{"formula": "ordered MgSe0.5Te0.5", "sg": "R3m", "xc": "r2SCAN+rVV10", "calculated minimum direct energy gap [eV]": 2.349}
{"formula": "V3MoO6", "sg": "R3", "xc": "r²SCAN", "remark": "doubtful", "atomic volume [A^3/atom]": 10.2}
{"formula": "Co3Si", "sg": "Pm-3m", "xc": "PBEsol+DMFT", "largest screened d-shell local moment in the paramagnetic phase [Bohr magnetons]": 0.468, "highest instantaneous on-site magnetic moment of the d electrons [Bohr magnetons]": 1.495, "effective mass enhancement": 1.816}
{"formula": "Fe2LaGe2", "sg": "I4/mmm", "xc": "GGA-PBEsol", "wavenumber of the lowest-lying optical phonon at the Brillouin zone centre (negative if imaginary) [cm⁻¹]": 117.3}
{"formula": "PtRuMoTi", "sg": "Pmmm", "xc": "r²SCAN", "atomic volume [A^3/atom]": 14.9}
{"formula": "Sc3Se2S2", "sg": "C2/m", "xc": "MACE-MPA-0 (machine-learned potential)", "wavenumber of the lowest-lying optical phonon at the Brillouin zone centre (negative if imaginary) [cm⁻¹]": 84.71}
{"formula": "GaAl2Lu2N5", "sg": "R-3m", "case": "-3.6% uniaxial strain along [1-100], other dimensions held", "xc": "PET-OMAD-S (machine-learned potential)", "E(ε) − E(0) [meV per atom]": 21.08, "longitudinal stress in uniaxial tension (+) or compression (−) [GPa]": -18.39}
{"formula": "GaLi2F5", "sg": "P4/mmm", "xc": "HISS", "atomic volume [A^3/atom]": 13.6}
{"formula": "ordered In2Si0.5Ge0.5STe2", "sg": "Amm2", "xc": "WC", "electronic DOS in a window of about ±0.4 eV centered on the Fermi energy [states/eV per atom]": 0.406}
{"formula": "NiAgP", "sg": "F-43m", "xc": "GGA-PBEsol", "bulk modulus [GPa]": 141}
{"formula": "ordered HfSnSe2.5S1.5", "sg": "Cm", "xc": "rev-vdW-DF2", "E_mix (ref. HfSnS4 and HfSnSe4, both P3m1) [meV per atom]": -6.022}
{"formula": "Sr3Hf2PbO9", "sg": "P-3m1", "xc": "GGA-PBEsol", "atomic volume [A^3/atom]": 14.2}